DFT (r2SCAN) run on Ba2In2Se5 (Pbca) finished: net magnetic moment μ = 0.00 Bohr magnetons per atom
r2SCAN+U run on PbMnO(BO3) (Pnma) finished: net magnetic moment μ = 0.57 Bohr magnetons per atom
r2SCAN+rVV10 run on tin telluride (Sn3Te) (P4/mmm) finished: net magnetic moment μ = 0.00 Bohr magnetons per atom
DFT (r2SCAN) run on Tb-Nb-Ru compound TbNbRu2 (P4/mmm) (remark: 4f moments left out) finished: net magnetic moment μ = 0.00 Bohr magnetons per atom
HSEsol run on cesium rubidium telluride (Cs2RbTe3) (C2/m) finished: net magnetic moment μ = 0.00 Bohr magnetons per atom
DFT (r2SCAN) run on AgGa3P2Se2 (P-4m2) finished: net magnetic moment μ = 0.00 Bohr magnetons per atom
DFT (r2SCAN) run on Al2MoO6 (P42/mnm) finished: net magnetic moment μ = 0.00 Bohr magnetons per atom
DFT (r2SCAN) run on Y2SiSe (I41/amd) finished: net magnetic moment μ = 0.00 Bohr magnetons per atom
DFT (r2SCAN) run on Mn-Fe-Al compound MnFeAl (P63/mmc) finished: net magnetic moment μ = 1.98 Bohr magnetons per atom
DFT (r2SCAN) run on lanthanum rhodium oxide (La4RhO7) (C2/m) (remark: the magnetic order is undecided) finished: net magnetic moment μ = 0.08 Bohr magnetons per atom
r2SCAN+rVV10 run on AgBi2Se3Cl (P21/m) finished: net magnetic moment μ = 0.00 Bohr magnetons per atom
rev-vdW-DF2 run on Bi4Te3S3 (Cm) finished: net magnetic moment μ = 0.00 Bohr magnetons per atom
r2SCAN+rVV10 run on Bi2CdO2Se2 (P-4m2) finished: net magnetic moment μ = 0.00 Bohr magnetons per atom
r2SCAN+rVV10 run on TmAsSe (P4/nmm) (remark: 4f moments left out) finished: net magnetic moment μ = 0.00 Bohr magnetons per atom
DFT (r2SCAN) run on lead indium chloride (Pb2In3Cl7) (Cmc21) finished: net magnetic moment μ = 0.00 Bohr magnetons per atom
DFT (r2SCAN) run on rubidium platinum oxide (Rb2PtO2) (Immm) finished: net magnetic moment μ = 0.00 Bohr magnetons per atom
DFT (r2SCAN) run on aluminum tantalum oxide (AlTa2O6) (P21/c) finished: net magnetic moment μ = 0.00 Bohr magnetons per atom
hybrid DFT (HSE06) run on beta-LaSc3(BO3)4 (R32) finished: net magnetic moment μ = 0.00 Bohr magnetons per atom
rev-vdW-DF2 run on Nd2CF2 (P-3m1) (remark: 4f moments left out) finished: net magnetic moment μ = 0.00 Bohr magnetons per atom
r2SCANh run on Cu8SiS6 (Pmn21) finished: net magnetic moment μ = 0.00 Bohr magnetons per atom
r2SCAN+U run on Ca2Ge3O8 (C2/m) finished: net magnetic moment μ = 0.00 Bohr magnetons per atom
DFT (r2SCAN) run on Zn-In compound ZnIn (P63/mmc) finished: net magnetic moment μ = 0.00 Bohr magnetons per atom
DFT (r2SCAN) run on Mn3Fe3(PO4)4 (P-1) (remark: the magnetic order is undecided) finished: net magnetic moment μ = 0.12 Bohr magnetons per atom
r2SCAN+rVV10 run on barium gallium selenide (BaGa2Se4) (Cccm) finished: net magnetic moment μ = 0.00 Bohr magnetons per atom
r2SCANh run on Mg2Si2As3P (C2) finished: net magnetic moment μ = 0.00 Bohr magnetons per atom
DFT (r2SCAN) run on iridium palladium boride (IrPdB) (Fdd2) finished: net magnetic moment μ = 0.00 Bohr magnetons per atom
DFT (r2SCAN) run on Mn-Co-Ga compound MnCo3Ga4 (P4/mmm) finished: net magnetic moment μ = 0.27 Bohr magnetons per atom
r2SCAN+rVV10 run on thallium copper tin telluride (Tl2Cu2SnTe4) (Ibam) finished: net magnetic moment μ = 0.00 Bohr magnetons per atom
DFT-PBEsol run on yttrium scandium sulfide (YScS2) (R-3m) finished: net magnetic moment μ = 0.00 Bohr magnetons per atom
r2SCAN+rVV10 run on orthorhombic silver chromate finished: net magnetic moment μ = 0.00 Bohr magnetons per atom
DFT (r2SCAN) run on Ba5(BO3)3(CN) (C2221) finished: net magnetic moment μ = 0.00 Bohr magnetons per atom
DFT (r2SCAN) run on Mg5SeS4 (I4/mmm) finished: net magnetic moment μ = 0.00 Bohr magnetons per atom